Calculated properties

Within r2SCAN+rVV10//rev-vdW-DF2, the reaction Ti(N(CH3)2)2Cp(NH)* → Ti(N(CH3)2)2(Cp)* + NH* on N/Ti-terminated TiN(100) (remark: the same calculation in rev-vdW-DF2 missed its lab check; only an estimate, as no saddle converged) is found to have an activation energy from the adsorbed reactant of 1.80 eV.
The fluorine-vacancy pair (FO–VHf) in ordered Hf0.5Zr0.5O2 [Pc] (polar orthorhombic phase, Hf and Zr in alternate (001) planes, charge -3, on the O site with 2 Hf at 2.04 to 2.13 Å and 1 Zr at 2.17 Å, atom: Hf with 6 O at 2.03 to 2.22 Å and 1 F at 2.14 Å, 2.1 Å from the defect) was studied in r2SCAN ΔSCF (remark: such values missed their lab check, which had only other elements; the frozen core may make Hf's shifts 10 to 20% too large), where its E_B(Hf 4f) − E_B(Hf 4f, perfect crystal) equals -0.15 eV, its initial-state Hf 4f binding-energy shift with respect to the pristine crystal equals -0.17 eV and its final-state contribution to the Hf 4f core-level shift relative to the perfect crystal equals 0.02 eV.
The reaction Zn* + Cl* + Hacac(g) → Zn(acac)* + HCl(g) at a top Zn atom (originally bonded to 4 Cl) on δ-ZnCl2(100) surface (1.82 nm² cell) was studied in ωB97M-V//r2SCAN+rVV10 (remark: not checked against measurements), where its ΔE_uptake of the ligand equals 0.23 eV.
Within detailed balance with unit sticking on optB88-vdW//rev-vdW-DF2, C2H2 adsorbed on Al-terminated θ-CuAl2(001) (remark: the same calculation in rev-vdW-DF2 missed its lab check on binding energies) is found to have a log10(k_des/s⁻¹) at 200 °C of -6.7, a log10(k_des/s⁻¹) at 300 °C of -2.6 and a log10(k_des/s⁻¹) at 400 °C of 0.3.
Within DD-r2SCAN, an iron-on-hafnium substitution (FeHf) in monoclinic HfO2 [P2_1/c] (net spin 6 μB at charge +2 and 5 μB at charge +1) (remark: the same atoms are lower as another defect; the spin is unsure) is found to have a configuration-coordinate difference ΔQ between the q = +2 and q = +1 equilibrium geometries of 3.14 amu^½ Å and a max. atomic displacement, +2/+1 of 0.15 Å.
Within HSE06-D3(BJ)//r2SCAN+rVV10, the reaction BCl3(g) + H* → BCl2* + HCl(g) (exchange with a surface group; the two bonds swap partners) at a surface Si atom on H-passivated Si(110) (1.25 nm² cell) (remark: not checked against measurements) is found to have an adsorption energy of the reactant before it reacts (negative values mean binding) of -0.36 eV, a reaction energy from separated reactants to separated products of 0.69 eV, a reaction energy to the adsorbed product state, referenced to the separated reactants, before desorption of 0.51 eV and an E_des of the gaseous product of 0.19 eV.
An arsenic interstitial defect (As_{i}) in corundum (Al2O3) (charge +3, no free-carrier scattering, 1e20 defects/cm³, averaged over directions) was studied in HSE06 (partly with r2SCAN force constants) + T-matrix and Boltzmann transport (remark: the same calculation in r2SCAN missed its lab check on dopants that give free carriers; the defect's scattering is probably a little low), where its lattice thermal conductivity κ_L at 300 K with the defect modeled as a massless force-constant perturbation equals 26.9 W/m-K.
cyclo[CH(SiI2)CHCHCHCH] adsorbed on Ni/Si-terminated NiSi(010) (axes b < a < c) was studied in rev-vdW-DF2 (remark: a bond is so stretched that an adsorbate may be little more than its pieces), where its longest C–C bond in the adsorbed species equals 1.55 Å.
An O atom (bonded to 1 In, 1 Ga and 1 Zn; 2.98 Å from the defect) at an O vacancy holding one H (charge -1; as H on metal; the missing O was bonded to 2 In, 1 Ga and 1 Zn; nearest metals Zn at 1.9 Å, Ga at 2.0 Å, In at 2.6 Å, In at 2.8 Å and Ga at 3.2 Å) in InGaZnO4 (amorphous, low density, 5.53 g/cm³) was studied in HSE06 on r2SCAN geometries (remark: such values missed their lab check; a learned potential made the glass; metals trap two of the electrons, and in HSE06 such forms are almost never as stable as charge +1), where its ¹⁷O quadrupolar coupling constant C_Q equals 5.78 MHz.
An ordered monolayer of the carboxylic acid C13H23F3O2 (R-COOH → RCOO* + ½ H2, R = 12,12,12-trifluorododecyl) on pristine Mo(110) (4.09 molecules per nm², 2 per cell) was studied in rev-vdW-DF2 (remark: this kind of calculation missed its lab check; such changes were mostly too negative; a carboxylate has bent over, and binds through its carbon too), where its coating-induced work function change equals 0.38 eV.
the abstraction reaction SiHCl3 + NH2 → SiCl3 + NH3 in the gas phase was studied in transition-state theory with Eckart tunneling on CCSD(T)//ωB97X-D3(BJ) (remark: this method's rates of abstraction were about tenfold off measurements), where its log10 of the high-pressure-limit rate constant (cm³ molecule⁻¹ s⁻¹) at 100 °C equals -15.4, its log10 of the high-pressure-limit rate constant (cm³ molecule⁻¹ s⁻¹) at 200 °C equals -14.8, its log10 of the high-pressure-limit rate constant (cm³ molecule⁻¹ s⁻¹) at 300 °C equals -14.4 and its log10 of the high-pressure-limit rate constant (cm³ molecule⁻¹ s⁻¹) at 400 °C equals -14.1.
one Nb atom on free-standing graphene with a trivacancy was studied in r2SCAN+rVV10 (remark: this method missed its lab check), where its maximum binding energy over all sites, relative to the free atom (positive = bound) equals 9.12 eV, its E_TS (through-sheet penetration, free atom = 0) equals -9.12 eV, its energy of the Nb atom at its global minimum site, bulk Nb as reference equals -2.36 eV, its relative energy of the pass-through transition state (zero: Nb atom in its bulk) equals -2.36 eV, its energy relative to an adatom on the pristine sheet at its deepest site equals -7.88 eV and its energy at the through-sheet saddle point with respect to an adatom on the defect-free sheet equals -7.87 eV.
gaseous Bi(OMe) (name: methoxobismuth) was studied in binary-encounter-Bethe (BEB) theory on Hartree-Fock orbitals with an ωB97M-V threshold (remark: not checked against measurements), where its total electron ionization cross section at 50 eV equals 8.90 Å², its total electron ionization cross section at 70 eV equals 9.12 Å², its total electron ionization cross section at 100 eV equals 8.67 Å², its total electron ionization cross section at 200 eV equals 6.70 Å², its total electron ionization cross section at 500 eV equals 3.86 Å² and its total electron ionization cross section at 1000 eV equals 2.32 Å².
the gas-phase dissociative ionization e⁻ + MoCl4(OMe) → MoCl3(OMe) + Cl⁺ + 2 e⁻ was studied in ωB97M-V//ωB97X-D3(BJ) (remark: not checked against measurements), where its thermochemical threshold at 0 K equals 15.22 eV.
Within ωB97M-V with measured sublimation enthalpies and rev-vdW-DF2's formation energy of the solid, the reaction Ni(EtCp)2(g) + 2 SiH4(g) → NiSi2(s) + 2 cyclo[C(CCH2)CHCHCHCH](g) + 7 H2(g) (remark: this method missed its lab check) is found to have a reaction enthalpy ΔH at T = 298 K of 3.83 eV.
Within LC-ωPBE-D3(BJ)/SMD//B3LYP-D4, the wet-etch step in which aqueous HF2⁻ breaks the Si(OH)2-Si bond on a Si(100)-like edge of the H-capped Si10 cage (3 further explicit waters, etchant at 1 mol/L, associative path) (remark: this method missed its lab check; the change with temperature is unreliable) is found to have a log10 of the pseudo-first-order Eyring rate constant per bond in s⁻¹ at 80 °C and 1 mol/L etchant of 2.3.
Within r2SCAN with HSE06 band edges, a bismuth-on-zinc substitution (BiZn) in inverse spinel SnZn2O4 [P4_122] (on the 4c site with 4 O neighbours at a mean 1.99 Å) (remark: spin-orbit coupling matters here, and is left out; the host's gap may be too narrow) is found to have an E(+/2+) - E_VBM of 0.82 eV and an E_CBM - E(+/2+) of 2.45 eV.
A gallium-on-zirconium substitution (GaZr) in m-ZrO2 was studied in DD-RSH-CAM (remark: a charge may not be stable; this method missed its lab check), where its E(3−/−) - E_VBM equals 5.99 eV and its E_CBM - E(3−/−) equals 0.29 eV.
Within rev-vdW-DF2, MoOCl adsorbed on tetragonal MoSi2(110) with mixed Mo/Si termination is found to have a shortest Mo-Si distance (adsorbate Mo, surface Si) of 2.37 Å, a minimum Mo-Mo bond length between adsorbate and surface of 2.84 Å, a shortest Cl-Mo distance (adsorbate Cl, surface Mo) of 2.59 Å, a shortest O-Mo distance (adsorbate O, surface Mo) of 2.08 Å, a Mo–Cl bond distance in the adsorbate of 2.40 Å and a Mo–O bond distance in the adsorbate of 1.81 Å.
the gas-phase reaction Al(CH3O)Cl2 → AlCl2 + CH3O was studied in ωB97M-V//PBE0-D3(BJ) (remark: not checked against measurements), where its reaction enthalpy Δ_rH at T = 298 K equals 469.3 kJ/mol.
The vacancy-hydrogen pair (V_{As}–H_{i}) in CuAu-type In0.5Ga0.5As (In and Ga in alternate (001) planes (the real alloy is mostly random), charge 0) was studied in r2SCAN (remark: the vacancy's electrons may be shared out unevenly), where its mean Bader charge on 2 As atoms at 4.1 Å from the defect centre equals -0.69 e, its mean Bader charge on 2 As atoms at 4.3 Å from the defect centre equals -0.69 e, its QTAIM charge of a single Ga atom 4.5 Å away from the defect centre equals 0.68 e, its QTAIM charge of a single As atom 4.7 Å away from the defect centre equals -0.69 e and its QTAIM charge of a single Ga atom 5.1 Å away from the defect centre equals 0.67 e.
Within PBEsol + Landauer transport, Ag substituting for Al at the Σ3 (112)[1-10] symmetric tilt grain boundary in CsCl-type RuAl (1.15 solute atoms per nm²) (remark: the same calculation in r2SCAN missed its lab check on pure metals' clean boundaries; a lower, rearranged form isn't counted; may not be converged) is found to have an excess specific resistance relative to the clean boundary of 0.079 fΩ m², a resistance-area product of 0.701 fΩ m², a ⟨R⟩, average electron reflection probability of 48.9 % and a Landauer–Büttiker conductance per unit area of 0.6979 ×10¹⁵ S/m².
Within PBEsol (partly with r2SCAN force constants) + T-matrix and Boltzmann transport, an antimony-on-aluminum substitution (SbAl) in AlAs (charge +2, no free-carrier scattering, 1e20 defects/cm³) (remark: the same calculation in r2SCAN missed its lab check on dopants that give free carriers; from a small supercell, whose images affect the defect strongly) is found to have a κ_L (300 K, defect mass perturbation only) of 34.5 W/m-K.
Tricarbonyl(2,3-dimethylbutadiene)ruthenium adsorbed on amorphous Ta2O5 with 4.7 OH/nm² (1.27 nm² cell) was studied in transition-state theory on ωB97M-V//r2SCAN+rVV10 (remark: not checked against measurements; one patch of a glass that a learned potential made; the slab has a lower form), where its activation energy for molecular desorption from the Arrhenius equation at 250 °C equals 1.08 eV, its log10 of the molecular desorption rate constant in s⁻¹ at 150 °C equals 5.3, its log10 of the molecular desorption rate constant in s⁻¹ at 250 °C equals 7.8, its log10 of the molecular desorption rate constant in s⁻¹ at 350 °C equals 9.5 and its log10 of the molecular desorption rate constant in s⁻¹ at 450 °C equals 10.7.